- Zn replacing Hf near the interface of an amorphous HfO2 layer on amorphous InGaZn4O7, a-HfO2 side, 1.0 Å from interface 1, site with 5 O nearest neighbors: TASK (remark: one site in one model; the glass itself may hold the carrier; the same calculation in HSE06 missed its lab check) +2/0 trap level above the valence band edge of amorphous InGaZn4O7 0.22 eV, 0/-2 trap level above the valence band edge of amorphous InGaZn4O7 0.57 eV
- nitrogen on the oxygen site with added hydrogen near the interface of a-Al2O3 on a-InGaZn4O7, 6.4 Å deep in a-InGaZn4O7, measured from interface 1: r2SCAN (remark: one site in one model; a metastable level in HSE06; the glass itself may hold the carrier; includes a wider rearrangement of the stack; the same calculation in HSE06 missed its lab check) +2/+1 trap level above the valence band edge of amorphous InGaZn4O7 0.71 eV